B2GP-PLYP-D3(BJ)//ωB97X-D3(BJ) run on dissociative electron attachment to gas-phase IrI producing Ir⁻ and I (remark: not checked against measurements) finished: thermodynamic energy threshold E_thr at 0 K = 1.11 eV